formula  space group  lab value  method  calculated energy band gap [eV]
tetragonal Zn5In2S8  I-4m2, no. 119  Zn5In2S8 (hexagonal): band gap 2.84 eV  HSE06  2.7